Simulation summary

CsIrO4Rb2 (space group No. 119), neutral vacancy on the oxygen sublattice, 32-atom cell, chemical potentials of the pure elements by DFT (PBEsol) (remark: doubtful) -> defect formation energy 2.0 eV
K2O4OsRb (space group No. 119) by DFT (PBEsol) -> magnetic moment per atom 0.1 μB/atom
NiRhY4 (space group No. 15) by HSEsol -> computed band gap Eg 0.0 eV
fluorite-type PtSn2 (space group Fm-3m) by HSE06 hybrid DFT -> D(E) averaged from about 0.4 eV below to about 0.4 eV above EF 0.298 states/eV per atom
Co3BSn (space group Pm-3m) by WC -> D(E) averaged from about 0.4 eV below to about 0.4 eV above EF 0.814 states/eV per atom
Nb2V3Fe (space group R-3m), Mo substituting for Fe, 1 in 4 by r2SCAN meta-GGA -> cell length a 5.054 Å, c 12.01 Å, mean dopant-site bond length (CN = 6) 2.541 Å, relative change in volume per atom 1.995 %
AsCu3S4 (space group No. 215) by r2SCAN-L -> D(E) averaged from about 0.4 eV below to about 0.4 eV above EF 0.388 states/eV per atom
AsO8VY2 (space group No. 119) by PBE0 -> computed band gap Eg 5.8 eV
Al2As2InSb (space group No. 6), gallium on the indium site (next to 3 As and 1 Sb), 1 out of 4 by r2SCAN meta-GGA -> cell length a 7.287 Å, lattice parameter b 4.200 Å, c 10.28 Å, mean dopant-site bond length (CN = 4) 2.519 Å, relative change in volume per atom -1.870 %
Au2NiZn (space group No. 123), neutral antisite gold on the zinc sublattice, 32 atoms per supercell by DFT (PBEsol) -> D(E) averaged from about 0.4 eV below to about 0.4 eV above EF 0.476 states/eV per atom
Ga9YZr2 (space group No. 123), neutral vacancy on the zirconium sublattice, 24-atom cell, chemical potentials of the pure elements by DFT (PBEsol) (remark: doubtful) -> defect formation energy 2.2 eV
In3SbSe2 (space group No. 139), neutral antisite indium on the antimony sublattice, 30 atoms per supercell by r2SCAN meta-GGA -> mean outward NN displacement Δr around the defect -0.019 Å, maximum host-atom displacement 0.047 Å
LiNb4O6 (space group No. 47), neutral vacancy on the niobium sublattice (site 1 of 3), 33-atom cell, chemical potentials of the pure elements by r2SCAN+SOC (remark: doubtful: it includes the strain energy of another functional's geometry) -> defect formation energy 2.7 eV
kesterite Cu2GeTe4Zn, silver on the zinc site, 1 out of 5 by DFT (PBEsol) -> substitution energy 0.7 eV
GeSb2Te4 (space group R3m), Pt substituting for Ge, 1 in 4 by r2SCAN+rVV10 (remark: doubtful) -> net spin magnetic moment per cell 1.999 μB, maximum local spin moment 0.426 μB
montroydite (mercury(II) oxide) (space group No. 62), tin on the mercury site, 1 out of 16 by HSE06 hybrid DFT -> computed largest spacing between adjacent energy levels near the Fermi level 1.512 eV, computed energy separation between the highest filled and lowest empty states 1.512 eV [measured: undoped HgO (montroydite, Pnma): band gap 1.9 eV]